Calculated properties

r2SCAN with HSE06 band edges predicts that an interstitial H atom in vanadium tungsten oxide (V2WO8) (Cm) (remark: further charges may be stable) has a transition level above valence band (+1/0) of 2.44 eV and a transition level below conduction band (+1/0) of 0.22 eV.
r2SCAN with HSE06 band edges predicts that Te-site I in Sr2TeF2 (I4/mmm) has a transition level above valence band (+1/0) of 2.97 eV and a transition level below conduction band (+1/0) of 0.15 eV.